First-principles data

Ag2HgSnSe2S2 (C2) by r2SCAN+rVV10 -> enthalpy of formation -0.28 eV per atom
ZrMoN2 (P4/mmm) by r2SCAN -> enthalpy of formation -1.06 eV per atom
Mg3Ni3MnO8 (C2/m) by r2SCAN+U -> enthalpy of formation -2.12 eV per atom
Cu2BeSnTe4 (I-4) by r2SCAN -> enthalpy of formation -0.24 eV per atom